ordered Zn₀.₅Cd₀.₂₅Hg₀.₂₅S [No. 111]; PET-OMat-S (machine-learned potential); lowest optical phonon at the zone centre (negative if imaginary): 42.09 cm⁻¹
rock-salt CsF [Fm-3m], +2% biaxial strain in the (001) plane; DFT (r2SCAN); lowest optical phonon at the zone centre (negative if imaginary): 104.0 cm⁻¹
WPI, sheet, on the lattice of WPBr; DFT (PBE); lowest optical phonon at the zone centre (negative if imaginary): 92.48 cm⁻¹
NiTi₂S₂Se₂ [No. 8]; GFN1-xTB (tight binding) (remark: doubtful: it relaxed to a cell whose proportions differ from the given one's by over 8%); lowest optical phonon at the zone centre (negative if imaginary): 92.81 cm⁻¹
ordered Al₀.₂₅In₀.₅Ga₀.₂₅As [No. 111], uniaxially strained by +1.6% along [001]; SevenNet-l3i5 (machine-learned potential); lowest optical phonon at the zone centre (negative if imaginary): 54.63 cm⁻¹
Ba₂CaTeO₆ [No. 225]; DFT (PBE); lowest optical phonon at the zone centre (negative if imaginary): -57.20 cm⁻¹; mean electronic relative permittivity: 3.968
ordered HgS₀.₅Se₀.₅ [No. 156]; PET-OMat-S (machine-learned potential); lowest optical phonon at the zone centre (negative if imaginary): 23.89 cm⁻¹
Hg₂TiMnO₆ [No. 123]; SevenNet-l3i5 (machine-learned potential); lowest optical phonon at the zone centre (negative if imaginary): -189.6 cm⁻¹
MgCuCl₄, nanosheet; DFT (PBE); lowest optical phonon at the zone centre (negative if imaginary): -120.1 cm⁻¹
ordered Mg₀.₂₅Zn₀.₇₅O [No. 38], uniaxially strained by -1.2% along [010]; DFT (PBEsol); lowest optical phonon at the zone centre (negative if imaginary): 82.90 cm⁻¹
Ti3Ir3Ge2Si [P3]; MACE-MPA-0 (machine-learned potential) (remark: doubtful); lowest optical phonon at the zone centre (negative if imaginary): 52.15 cm⁻¹
half-Heusler MgNiBi; DFT (PBE); lowest optical phonon at the zone centre (negative if imaginary): 147.0 cm⁻¹